{"formula": "KLiCrO4", "sg": "I-4, tetragonal", "case": "+2% biaxial strain in the (001) plane", "xc": "MGGAC", "CBM effective mass [m_0]": 4.60}
{"formula": "Ba2LaNbO6", "sg": "C2/m, monoclinic", "xc": "MGGAC", "CBM effective mass [m_0]": 0.82}
{"formula": "GeSnSTe", "sg": "R3m, rhombohedral", "xc": "PBEsol", "remark": "doubtful: the gap is so narrow that the bands may be inverted", "CBM effective mass [m_0]": 0.12}
{"formula": "Sr2Cu2MgO2Se2", "sg": "I4/mmm, tetragonal", "case": "at 4 GPa", "xc": "r2SCAN", "CBM effective mass [m_0]": 0.24}